| Formula | Space group | Theory | Remark | E_mix (ref. Au4Al3 and Ag4Al3, both I4/mmm) [meV/atom] |
|---|---|---|---|---|
| Ag5Au3Al6 | Amm2, orthorhombic | EAM (force field) | doubtful: the cell and its end members may not have kept one structure | 0.147 |